| Crystal | Case | Functional | Remark | Eckart tunneling factor at the highest transition state (100 °C) | Eckart tunneling factor at the highest transition state (200 °C) | Eckart tunneling factor at the highest transition state (300 °C) | Eckart tunneling factor at the highest transition state (400 °C) |
|---|---|---|---|---|---|---|---|
| addition channel of the gas-phase RuO4 + HCHO reaction leading to RuO2(HCOO)(OH) | - | ωB97M-V//ωB97X-D3(BJ) | spin-contaminated | 2.4 | 1.7 | 1.4 | 1.3 |
| gas-phase reaction of MoOCl3 with SiH3N(CH3)2 to give MoO(N(CH3)2)Cl2 and SiH3Cl | - | ωB97M-V//ωB97X-D3(BJ) | - | 1 | 1 | 1 | 1 |
| gas-phase silylation reaction MoOCl4 + SiH4 → MoO(SiH3)Cl3 + HCl | - | ωB97M-V//ωB97X-D3(BJ) (ωB97X-V for some structures) | - | 1.6 | 1.3 | 1.2 | 1.1 |
| gas-phase reaction HfCpCl3 + Si(OH)2(OSiH3)2 → Hf(OSi(OH)(OSiH3)2)CpCl2 + HCl | second reactant: a molecular model of a geminal silanol; surface modeled: silica | ωB97M-V//ωB97X-D3(BJ) | - | 1 | 1 | 1 | 1 |
| the gas-phase silylation ZnCl2 + SiHCl3 → Zn(SiCl3)Cl + HCl | - | ωB97M-V//ωB97X-D3(BJ) | - | 1 | 1 | 1 | 1 |
| the gas-phase reaction HfCp2Cl2 + HOSiH2OSiH2OH → Hf(OSiH2OSiH2OH)Cp2Cl + HCl | second reactant: a molecular model of a pair of neighbouring silanols; surface modeled: silica | ωB97M-V//ωB97X-D3(BJ) | - | 1 | 1 | 1 | 1 |
| gas-phase reaction Si(CH3)3(N(CH3)2) + Si(OH)(NH2)3 → Si(CH3)3(OSi(NH2)3) + HN(CH3)2 | second reactant: a molecular model of a silanol on nitride; surface modeled: silicon nitride | ωB97M-V//ωB97X-D3(BJ) | - | 1 | 1 | 1 | 1 |
| gas-phase reaction Hf(CH3)2Cp2 + Si(OH)(OSiH3)3 → Hf(CH3)Cp2(OH) + Si(CH3)(OSiH3)3 | second reactant: a molecular model of a lone silanol; surface modeled: silica | ωB97M-V//ωB97X-D3(BJ) | - | 1 | 1 | 1 | 1 |